Computed values

Compound, Theory, Result
O/Lu(0001) (ε = +3%), "r2SCAN (VASP, free layers: 2, layers: 4, spin orbit: False)", "O chemisorption energy at 1/4 ML -6.79 eV; ΔE_ads(O, 1/4 → 1/2 ML) -6.61 eV; E_ads(O) from 1/2 to 1 ML -6.47 eV; change in work function at a coverage of 1/4 monolayer 0.02 eV"
O/Fe(110) (ε = -3.5%), r2SCAN (VASP), "O chemisorption energy at 1/4 ML -3.60 eV; ΔE_ads(O, 1/4 → 1/2 ML) -2.03 eV; E_ads(O) from 1/2 to 1 ML -1.18 eV; O–surface stretching frequency at 1/4 ML 489 cm^-1"
oxygen on Nb(110) at +0.8% strain, the mean of r2SCAN and BEEF-vdW, "O chemisorption energy at 1/4 ML -4.84 eV; ΔE_ads(O, 1/4 → 1/2 ML) -4.61 eV; E_ads(O) from 1/2 to 1 ML -3.92 eV; change in work function at a coverage of 1/4 monolayer -0.10 eV; O–surface stretching frequency at 1/4 ML 468 cm^-1; energy to exchange the top two layers with adsorbed oxygen 0.00 eV atom⁻¹"
oxygen adsorbed on a V bilayer on Ni(111) at a strain of +4.3%, PET-MAD (a learned potential), "O chemisorption energy at 1/4 ML -6.26 eV; ΔE_ads(O, 1/4 → 1/2 ML) -5.27 eV; E_ads(O) from 1/2 to 1 ML -4.45 eV; O–surface stretching frequency at 1/4 ML 562 cm^-1"
oxygen on Cu(111) at +2.7% strain, PET-MAD (a learned potential), "O chemisorption energy at 1/4 ML -2.84 eV; ΔE_ads(O, 1/4 → 1/2 ML) -1.59 eV; E_ads(O) from 1/2 to 1 ML 0.137 eV; O–surface stretching frequency at 1/4 ML 443 cm^-1"
O/Ni(111) (ε = +4%), "BEEF-vdW (VASP, free layers: 2, k points: 12, layers: 4)", "O chemisorption energy at 1/4 ML -2.33 eV; ΔE_ads(O, 1/4 → 1/2 ML) -1.54 eV; E_ads(O) from 1/2 to 1 ML -0.179 eV"
O* on the Ir monolayer of Ir/Os/Ru(0001) with +6% applied strain, PET-MAD (a learned potential), "O chemisorption energy at 1/4 ML -2.86 eV; ΔE_ads(O, 1/4 → 1/2 ML) -2.16 eV; E_ads(O) from 1/2 to 1 ML -1.36 eV; O–surface stretching frequency at 1/4 ML 424 cm^-1"
O/Au(111) (ε = +3%), the mean of r2SCAN and BEEF-vdW, "O chemisorption energy at 1/4 ML -0.316 eV; ΔE_ads(O, 1/4 → 1/2 ML) 0.39 eV; E_ads(O) from 1/2 to 1 ML 1.55 eV; change in work function at a coverage of 1/4 monolayer 0.68 eV; O–surface stretching frequency at 1/4 ML 325 cm^-1; energy to exchange the top two layers with adsorbed oxygen 0.00 eV atom⁻¹"
oxygen adsorbed on an Ir bilayer on Ru(0001) at a strain of -4.2%, PET-MAD (a learned potential), "O chemisorption energy at 1/4 ML -2.70 eV; ΔE_ads(O, 1/4 → 1/2 ML) -2.17 eV; E_ads(O) from 1/2 to 1 ML -0.325 eV; O–surface stretching frequency at 1/4 ML 575 cm^-1"
oxygen on Hf(0001) at -3% strain, PET-MAD (a learned potential), "O chemisorption energy at 1/4 ML -7.22 eV; ΔE_ads(O, 1/4 → 1/2 ML) -6.86 eV; E_ads(O) from 1/2 to 1 ML -6.41 eV; O–surface stretching frequency at 1/4 ML 486 cm^-1"
oxygen on a monolayer of Ir on Ir on Ni(111) at +6% strain, "r2SCAN (VASP, free layers: 2, k points: 12, layers: 4, spin orbit: False)", "O chemisorption energy at 1/4 ML -1.71 eV; ΔE_ads(O, 1/4 → 1/2 ML) -1.27 eV; change in work function at a coverage of 1/4 monolayer 0.41 eV; O–surface stretching frequency at 1/4 ML 543 cm^-1"
oxygen on Co(0001), RPA (VASP), "O chemisorption energy at 1/4 ML -2.73 eV; ΔE_ads(O, 1/4 → 1/2 ML) -1.64 eV"